formula, case, theory, remark, result
SiO2 on 4H-SiC(11-20), C atom (bonded to 1 C at 1.56 Å and 3 Si at 1.92 to 1.95 Å; 1.7 Å from the defect's centre; 5.5 Å into the 4H-SiC from the interface) at a Si vacancy (charge +1; spin moment 1 μB; 6.8 Å into the 4H-SiC from the interface) in a stack, r2SCAN ΔSCF on HSE06 geometries, atoms' shifts narrowly missed their lab check; one small model of the interface; the mean of any spin-split line; atoms move off their sites, defect-induced shift in the C 1s binding energy of the same atom 1.09 eV
(2×2)-O_fcc/Ir(111) at θ_O = 0.25, "C atom (bonded to 3 H and N; C-N 1.46 Å; one of 3 alike) of intact adsorbed Al(NMe2)3, at a coverage of 0.98/nm²", RPBE ΔSCF on r2SCAN+rVV10 geometries, not checked against measurements, "core-level C 1s binding-energy shift (relative to C bonded to 3 H and N in gaseous Al(NMe2)3, after adding the adsorbate-free surface's work function) -0.10 eV"
α-cristobalite SiO2(101) with 4.9 single silanols per nm², "C atom (in C7H11HfO2; bonded to 3 H and C) of the adsorbed product of the step O-Hf(MeCp)2(OMe)* + H2O → O-Hf(MeCp)(OH)(OMe)* + MeCpH (earlier: Hf(MeCp)2Me(OMe) binds at O-H and loses Me as CH4), coverage 0.61 per nm²", PBEsol ΔSCF on r2SCAN+rVV10 geometries, not checked against measurements; the product may have lower forms, core-level C 1s binding-energy shift (relative to C bonded to 3 H and C in gaseous Hf(MeCp)2Me(OMe)) 0.10 eV
pristine TiN (100) facet, "C atom (in C4H10N; bonded to N and 3 C) of the adsorbed product of the step SiH2(NHtBu)2 → SiH2(NHtBu)* + NHtBu*, at a coverage of 0.86/nm²", r2SCAN ΔSCF on r2SCAN+rVV10 geometries, not checked against measurements; the program warned about the relaxation's electronic state; the product may have lower forms; the hole is probably overscreened in this small cell, "core-level C 1s binding-energy shift (relative to C bonded to N and 3 C in gaseous SiH2(NHtBu)2, after adding the adsorbate-free surface's work function) -1.70 eV; final-state (screening) part of the C 1s shift (relative to C bonded to N and 3 C in gaseous SiH2(NHtBu)2, after adding the adsorbate-free surface's work function) -1.68 eV"
clean (100) facet of the cubic polymorph of TaN (distorted structure), "C atom (bonded to 3 H and C) of intact adsorbed Pt(MeCp)Me3, at a coverage of 0.65/nm²", r2SCAN ΔSCF on r2SCAN+rVV10 geometries, "not checked against measurements; the thin slab distorts; the surface is metastable, as it has a lower form; partly dissociated, with a bond stretched by over 18%; the slab is probably too thin, so it may be 0.4 eV off; the hole is probably overscreened in this small cell", "core-level C 1s binding-energy shift (relative to C bonded to 3 H and C in gaseous Pt(MeCp)Me3, after adding the adsorbate-free surface's work function) -1.71 eV; final-state (screening) part of the C 1s shift (relative to C bonded to 3 H and C in gaseous Pt(MeCp)Me3, after adding the adsorbate-free surface's work function) -1.42 eV"
clean (001)-oriented monoclinic HfO2 surface, "C atom (bonded to 3 H and Al; one of 2 alike) of intact adsorbed AlMe2Cl, at a coverage of 0.95/nm²", HSE06 ΔSCF on r2SCAN+rVV10 geometries, "not checked against measurements; the surface is metastable, as it has a lower form; a bond of the surface opens", chemical shift of the carbon 1s binding energy relative to carbon bound to 3 H and Al in vapour-phase dimethylaluminium chloride -1.56 eV
"clean Si(111) 2×2, adatom/rest-atom reconstructed", "C atom (bonded to 3 H and C) of intact adsorbed EtSH, at a coverage of 0.65/nm²", r2SCAN ΔSCF on r2SCAN+rVV10 geometries, "not checked against measurements; the real surface's full reconstruction is left out; at best metastable, as a reacted form is lower", ΔE_B(C 1s) relative to C bonded to 3 H and C in C2H5SH(g) -0.38 eV; initial-state part of the C 1s shift (relative to C bonded to 3 H and C in gaseous EtSH) 1.22 eV; final-state (screening) part of the C 1s shift (relative to C bonded to 3 H and C in gaseous EtSH) -1.60 eV